DFT results

RPBE on rescaled r2SCAN geometries run on ruthenium(IV) oxide (RuO₂) in P4₂/mnm, no. 136, Heᵢ migration (remark: not checked against measurements; run without spin, though r2SCAN would give the crystal moments) finished: migration barrier for diffusion in three dimensions (without zero-point energy) = 1.42 eV, migration barrier for diffusion in three dimensions (with zero-point energy from r2SCAN) = 1.44 eV
r2SCAN+rVV10 on rescaled r2SCAN geometries run on cobalt disilicide (CoSi₂) in Fm3̄m, no. 225, Bᵢ migration, at the energy minimum B displaces one Co atom and sits on its lattice site (remark: not checked against measurements; the lowest interstitial has a host atom off its site, which may take a high barrier to reach; in the undisturbed crystal it would dissolve less, bind to vacancies much more strongly and perhaps move faster; reaching this path from the most stable site may cost more) finished: migration barrier for diffusion in three dimensions (without zero-point energy) = 2.56 eV, migration barrier for diffusion in three dimensions (with zero-point energy from r2SCAN) = 2.56 eV